DFT results

LAK on r2SCAN geometries predicts that an In atom (neighbours O at 2.12, 2.21, 2.22, 2.23, 2.29 and 2.31 Å; nearest metal Zn at 3.06 Å; 3.09 Å from the defect) at interstitial H (charge 0; as H on metal; nearest metals Zn at 1.7 Å, In at 2.0 Å, Zn at 2.8 Å, Zn at 2.9 Å and Zn at 3.0 Å) in amorphous In-Ga-Zn oxide (In:Ga:Zn = 2:1:3) (remark: a learned potential made the glass; the structure isn't a minimum in HSE06; this form is never the stable one in HSE06) has a net s spin on the atom (in its PAW sphere) of -0.002 electrons, a net p spin on the atom (in its PAW sphere) of -0.002 electrons and a net d spin on the atom (in its PAW sphere) of 0.000 electrons. r2SCAN meta-GGA predicts that an H atom (neighbours In at 1.81 Å (which has 5 O), In at 2.11 Å (4 O); nearest O at 2.63 and 2.69 Å) at an O vacancy holding one H (charge 0; as H on metal; the missing O was bonded to 3 In and 1 Ga; nearest metals In at 1.8 Å, In at 2.4 Å, Ga at 2.5 Å, In at 3.5 Å and In at 3.6 Å) in amorphous mixed oxide of indium, gallium and zinc in the atomic proportions 2:1:1 (remark: a learned potential made the glass; this form is never the stable one in HSE06) has a net s spin on the atom (in its PAW sphere) of 0.005 electrons. r2SCAN meta-GGA gives an O atom (neighbours Ga at 1.92 Å (which has 4 O), Zn at 1.98 Å (3 O), In at 2.13 Å (5 O); 2.26 Å from the defect) at an O vacancy holding one H (charge 0; as H on metal; the missing O was bonded to 2 Ga and 2 Zn; nearest metals Zn at 1.4 Å, Ga at 1.9 Å, Ga at 2.3 Å, Zn at 2.6 Å and Zn at 3.0 Å) in amorphous In-Ga-Zn oxide (In:Ga:Zn = 1:1:4) (remark: a learned potential made the glass; this form is never the stable one in HSE06) a net s spin on the atom (in its PAW sphere) of 0.002 electrons and a net p spin on the atom (in its PAW sphere) of 0.066 electrons. LAK on r2SCAN geometries predicts that a Ga atom (neighbours O at 1.85, 1.88, 1.92 and 2.00 Å; nearest metal Ga at 3.18 Å; 1.77 Å from the defect) at an O vacancy (charge +1; the missing O was bonded to 1 In and 2 Ga; nearest metals Ga at 1.8 Å, In at 2.0 Å, Ga at 2.5 Å, Ga at 3.4 Å and Ga at 3.5 Å) in amorphous ternary oxide containing indium and gallium in a mole ratio of 1 to 5 (remark: a learned potential made the glass) has a net s spin on the atom (in its PAW sphere) of 0.024 electrons, a net p spin on the atom (in its PAW sphere) of 0.016 electrons and a net d spin on the atom (in its PAW sphere) of 0.004 electrons. HSE06 on r2SCAN geometries predicts that an O atom (neighbours Zn at 1.90 Å (which has 2 O), Ga at 1.97 Å (5 O), Zn at 2.07 Å (3 O), Zn at 2.16 Å (5 O); 2.45 Å from the defect) at an O vacancy holding one H (charge 0; as H on metal; the missing O was bonded to 1 Ga and 3 Zn; nearest metals Zn at 1.8 Å, Ga at 1.8 Å, Zn at 2.9 Å, Zn at 3.4 Å and Zn at 3.4 Å) in amorphous mixed oxide of indium, gallium and zinc in the atomic proportions 1:1:2 (remark: a learned potential made the glass; this form is never the stable one in HSE06) has a net s spin on the atom (in its PAW sphere) of 0.004 electrons and a net p spin on the atom (in its PAW sphere) of 0.043 electrons. LAK on r2SCAN geometries gives an O atom (neighbours Zn at 2.00 Å (which has 4 O), Zn at 2.05 Å (4 O), In at 2.11 Å (5 O), In at 2.20 Å (5 O); 2.52 Å from the defect) at interstitial H (charge 0; as H on metal; nearest metals Zn at 1.9 Å, In at 2.1 Å, In at 2.4 Å, Zn at 2.8 Å and In at 3.3 Å) in amorphous mixed oxide of indium, gallium and zinc in the atomic proportions 3:1:2 (remark: a learned potential made the glass; the structure isn't a minimum in HSE06; this form is never the stable one in HSE06) a net s spin on the atom (in its PAW sphere) of 0.003 electrons and a net p spin on the atom (in its PAW sphere) of 0.096 electrons. HSE06 on r2SCAN geometries predicts that an O atom (neighbours Ga at 1.94 Å (which has 5 O), Zn at 1.99 Å (4 O), Zn at 2.11 Å (5 O), In at 2.13 Å (4 O); 3.24 Å from the defect) at an O vacancy (charge +1; the missing O was bonded to 3 In; nearest metals In at 1.9 Å, In at 2.1 Å, In at 2.7 Å, Zn at 3.2 Å and In at 3.6 Å) in amorphous mixed oxide of indium, gallium and zinc in the atomic proportions 3:1:1 (remark: a learned potential made the glass; this form is never the stable one in HSE06) has a net s spin on the atom (in its PAW sphere) of 0.004 electrons and a net p spin on the atom (in its PAW sphere) of 0.070 electrons. LAK on r2SCAN geometries gives an In atom (neighbours O at 2.03, 2.10, 2.12, 2.17 and 2.24 Å; nearest metal Ga at 2.96 Å; 4.79 Å from the defect) at an O vacancy (charge +1; the missing O was bonded to 1 In, 1 Ga and 2 Zn; nearest metals Ga at 1.8 Å, Zn at 2.1 Å, Zn at 2.1 Å, In at 2.7 Å and In at 3.2 Å) in InGaZnO4 (amorphous) (remark: a learned potential made the glass; this form is never the stable one in HSE06) a net s spin on the atom (in its PAW sphere) of 0.002 electrons, a net p spin on the atom (in its PAW sphere) of 0.001 electrons and a net d spin on the atom (in its PAW sphere) of 0.000 electrons.